Calculated properties

Ta on Mo's site at the 1/2⟨111⟩ screw dislocation in Mo in Im-3m (Burgers vector 1/2⟨111⟩, line along ⟨111⟩, one defect per 8.1 Å of line) was studied in GGA-PBEsol, where its distance between Ta and its closest neighboring atom in the bulk equals 2.73 Å and its q_Löwdin(Ta), bulk equals 0.04 e. Ta_i at the 30° Shockley partial in Si in Fd-3m (Burgers vector 1/6⟨112⟩, line along ⟨110⟩, glide plane (111), core structure: glide set, with its core atoms paired along the line, one defect per 15.4 Å of line) was studied in r²SCAN, where its distance between tantalum and its closest atom in the bulk, charge 0 equals 2.45 Å, its net charge on the tantalum atom from Löwdin population analysis, for the bulk defect with total charge 0 equals 0.03 e, its m_Hirshfeld(Ta) in the bulk, q = 0 equals 0.33 μ_B and its relaxation volume in the bulk, charge state 0 equals 6.5 Å³.